Calculated properties

At the B3LYP-D4/C-PCM with no outer waters level, aqueous [As(C2O4)(OH)] (trigonal pyramidal, singlet, ligand bound by 2 carboxyl O; ligand, in any protonation state: oxalate) shows an As–O(carboxy) bond length, shortest of 1.895 Å, a maximum bond length d(As–O) to the ligand's carboxyl oxygen of 1.900 Å and an As–O distance to the hydroxido ligand of 1.774 Å.